DFT results

A divacancy (V2) (VC–VC) in cubic diamond (C) (charge -1, spin 1/2, about Cs symmetry, nucleus: C with 3 C at 1.50 Å, 2.64 Å from the atom with the most spin) was studied in PBEsol on HSE06 geometries (remark: may be spin-contaminated), where its isotropic ¹³C hyperfine coupling a equals 164 MHz, its axial ¹³C hyperfine coupling b (A∥ = a + 2b) equals 29.8 MHz and its net spin on the atom (in its Voronoi cell) equals 0.293 electrons.
Si-site Pt (PtSi) in 4H-SiC (4H polytype, charge -2, spin 1, on the hexagonal site of Si, about C3v symmetry, nucleus: C with 4 Si at 1.87 to 1.90 Å, 4.78 Å from the atom with the most spin, mean of 6 alike) was studied in PBEsol on HSE06 geometries (remark: the ground state is unsure; a mean over unlike nuclei or directions), where its isotropic ¹³C hyperfine coupling a equals 10.1 MHz, its axial ¹³C hyperfine coupling b (A∥ = a + 2b) equals 1.57 MHz and its net spin on the atom (in its Voronoi cell) equals 0.030 electrons.